DFT results

ClNbO$_{8}$Pb$_{2}$Se$_{2}$ (space group P2$_{1}$, #4) | MS2 | formation enthalpy: -1.5 eV atom⁻¹
pyrite-type RuS$_{2}$ | MACE-MPA-0 (a learned potential that was trained on PBE), at its own relaxed structure and not DFT's | formation enthalpy: -0.6 eV atom⁻¹; vs experiment: formation enthalpy -206 kJ/mol, or -0.7117 eV/atom (298 K)
CeTe$_{3}$ (space group Cmcm, #63) | BLYP (remark: it relaxed far from the starting structure) | formation enthalpy: -1.0 eV atom⁻¹
AsKSe$_{2}$ (space group Cc, #9) | HSE06 | formation enthalpy: -0.7 eV atom⁻¹